bare m-HfO2(001) surface, surface Hf atom (bonded to 6 O, and to O of the adsorbate; 1.1 Å below the adsorbate-free surface's top heavy atom) beside reacted acetylacetone (enol) (split into C5H7O2 (on Hf) and H (on O)), coverage 0.95 per nm² by r²SCAN+rVV10 (remark: the surface is metastable, as it has a lower form; other products may be lower) -> shortest Hf–O bond length 2.01 Å, longest Hf–O bond length 2.61 Å, bond length between surface Hf and adsorbate O 2.33 Å